Simulation summary

HSE06 on r2SCAN geometries predicts that an In atom (bonded to 5 O; 3.44 Å from the defect) at interstitial H (charge -1; as H on metal; nearest metals Ga at 1.6 Å, Zn at 1.7 Å, In at 3.3 Å, Ga at 3.4 Å and In at 3.4 Å) in amorphous InGaZnO4 of low density (5.24 g/cm³) (remark: such values missed their lab check, which had only other elements; a learned potential made the glass; usually not the lowest form at this charge) has a ¹¹⁵In nuclear quadrupole coupling constant (C_Q) of -305 MHz.